Si, H–O defect pair (H_i–O_i), charge 0, spin 1/2, about Cs symmetry, nucleus: Si with 4 Si at 2.34 to 2.36 Å, 5.67 Å from the atom with the most spin
functional: PBEsol on HSE06 geometries
remark: this charge is never the stable one; probably depends on the cell's size; the isotropic part lacks core polarization
²⁹Si a_iso: -24.4 MHz
silicon-29 dipolar hyperfine coupling constant (A∥ − A_iso)/2: -0.29 MHz

4H-SiC (space group P63mc), Al on Si's site next to interstitial O, 4H polytype, charge 0, spin 1/2, on the quasi-cubic site of Si, about Cs symmetry, nucleus: Si with 1 O at 1.67 Å and 3 C at 1.83 to 1.85 Å, 2.63 Å from the atom with the most spin
functional: r2SCAN on HSE06 geometries
remark: the isotropic part lacks core polarization
²⁹Si a_iso: -49.5 MHz
silicon-29 dipolar hyperfine coupling constant (A∥ − A_iso)/2: -3.73 MHz

β-Si3N4 (space group P63/m, no. 176), C substituting for N (C_N), charge 0, spin 1/2, on the N site with 3 Si at a mean 1.73 Å, about C3h symmetry, nucleus: Si with 3 N at 1.73 to 1.74 Å and 1 C at 1.81 Å, 1.81 Å from the atom with the most spin, mean of 3 alike
functional: r2SCAN on HSE06 geometries
remark: the isotropic part lacks core polarization
²⁹Si a_iso: 37.6 MHz
silicon-29 dipolar hyperfine coupling constant (A∥ − A_iso)/2: -1.34 MHz

α-quartz SiO2, C–F defect pair (C_Si–F_O), charge 0, spin 1/2, about C1 symmetry, nucleus: Si with 4 O at 1.61 to 1.64 Å, 2.67 Å from the atom with the most spin
functional: r2SCAN on HSE06 geometries
remark: the isotropic part lacks core polarization
²⁹Si a_iso: -15.7 MHz
silicon-29 dipolar hyperfine coupling constant (A∥ − A_iso)/2: -2.02 MHz